Calculated properties

ordered Ba0.25Sr0.75TiO3 [Im-3m, no. 229], (211) slab / r²SCAN+rVV10 (remark: may be polar) / surface formation energy 2.52 J/m^2
Zn2Sb3I [C2/c, no. 15] / r²SCAN+rVV10 / volume 29.2 Å³/atom
Ti5V4C6 [C2/m], (201) surface / r2SCAN meta-GGA / work function Φ 4.24 eV
xenotime YPO4 / r2SCAN meta-GGA / D_calc 4.25 g/cm3 / energy above the convex hull of competing phases -193 meV atom⁻¹ / cohesive energy 6.45 eV per atom [measured: density = 4.307 g/cm³ (xenotime (zircon type), 299 K, X-ray diffraction)]
GeOF2 [Pnma] / r2SCAN meta-GGA / r2SCAN electronic dielectric constant 2.60
Ba7Ir2O13 [C2] / r2SCAN meta-GGA / volume 17.4 Å³/atom
RbBiO3 [R-3, no. 148] / the study of doping limits (r²SCAN, against HSE06's band edges) / p-type Fermi level limit above Ev 1.84 eV
ordered Mg0.4Cd0.6Te0.2S0.8 [I-4m2, no. 119] / r²SCAN+rVV10 / G 16 GPa / E-modulus 44 GPa
La2Mo2O7 [Pnnm, no. 58] / r²SCAN+U / E_f -2.85 eV per atom
Pa3Ge [I-42m, no. 121] / r2SCAN meta-GGA / volume 23.5 Å³/atom
Fe6AlGe [Pmmn, no. 59] / r2SCAN meta-GGA / E_f -0.10 eV per atom
Hf4Ge7MoF32 [Pm, no. 6], (10-1) slab / r²SCAN+rVV10 / surface formation energy 0.16 J/m^2
Hf3BO [Pnma, no. 62] / r2SCAN meta-GGA / D_calc 13.06 g/cm3 / energy above the convex hull of competing phases -2 meV atom⁻¹ / cohesive energy 7.11 eV per atom / electronic DOS g(EF) 0.26 per eV per atom
Nb3VO6(SO4)4 [P1, no. 1] / r²SCAN+rVV10 / D_calc 3.54 g/cm3 / energy above the convex hull of competing phases 17 meV atom⁻¹ / cohesive energy 5.37 eV per atom
MnIr3 [P6_3/mmc, no. 194] / r2SCAN meta-GGA / magnetization M 0.00 μ_B/atom
CdS [P42/mnm] / a learned potential, on slabs that it relaxed and DFT didn't / weighted surface energy ⟨γ⟩ from the Wulff construction (slabs optimised with an ML potential, not with DFT) 0.47 J/m^2 / area fraction of the dominant facet family in the Wulff shape (MLIP-relaxed slabs, no DFT relaxation) 47 % / flatness of the equilibrium crystal shape from slabs relaxed with a machine-learning potential rather than DFT 1 / Wulff shape elongation (MLIP-relaxed slabs, no DFT relaxation) 1.34 / ECS sphericity from MLFF-relaxed slabs without DFT relaxation 0.90